| crystal | space group | system | method | smallest-magnitude principal value of the ¹⁷O hyperfine tensor [MHz] | ¹⁷O HFC principal value Aii (second largest in magnitude) [MHz] | ¹⁷O principal hyperfine coupling constant (largest in magnitude) [MHz] | core spin-polarisation contribution to A_iso(¹⁷O) [MHz] |
|---|---|---|---|---|---|---|---|
| sapphire (Al₂O₃) | - | complex formed by a Ca-on-Al substitution and a Ca-on-Al substitution (Ca(Al)–Ca(Al)), charge -1, spin 1/2, about C1 symmetry, nucleus: O with 2 Al at 1.85 to 1.92 Å and 2 Ca at 2.12 to 2.22 Å, with the most spin | HSE06 | 13.8 | 14.1 | -233 | 68.7 |
| monoclinic ZrO₂ | P2₁/c | complex formed by a La-on-Zr substitution and an O vacancy (La(Zr)–V(O)), charge -2, spin 1/2, on the O site with 3 Zr at a mean 2.09 Å, about C1 symmetry, nucleus: O with 4 Zr at 2.11 to 2.46 Å, 2.46 Å from the atom with the most spin | HSE06 | -4.92 | -5.39 | -8.06 | 0.52 |
| beta-Ga2O3 | C2/m | Hg on Ga's site, charge +1, spin 1, on the Ga site with 6 O at a mean 2.00 Å, about Cs symmetry, nucleus: O with 3 Ga at 1.89 to 2.08 Å and 1 Hg at 2.20 Å, 2.2 Å from the atom with the most spin, mean of 2 alike | HSE06 | -4.81 | -4.88 | -55.1 | 14.2 |
| monoclinic HfO₂ | - | complex formed by an In-on-Hf substitution and a Ta-on-Hf substitution (In(Hf)–Ta(Hf)), charge +1, spin 1/2, about C1 symmetry, nucleus: O with 3 Hf at 2.03 to 2.16 Å, 2.74 Å from the atom with the most spin | HSE06 | 0.66 | 1.09 | -30.6 | 8.83 |